| crystal | symmetry | functional | spin polarisation of the current, negative for the minority spin [%] | lowest plasma frequency of any direction [eV] | highest plasma frequency of any direction [eV] | resistivity times mean free path [10⁻¹⁶ Ω m²] | resistivity times mean free path, along the best axis [10⁻¹⁶ Ω m²] | resistivity times mean free path, along the worst axis [10⁻¹⁶ Ω m²] |
|---|---|---|---|---|---|---|---|---|
| orthorhombic YCu4Si2 | Cmmm, no. 65 | r²SCAN | 0.00 | 5.72 | 6.72 | 11.8 | 10.3 | 13.3 |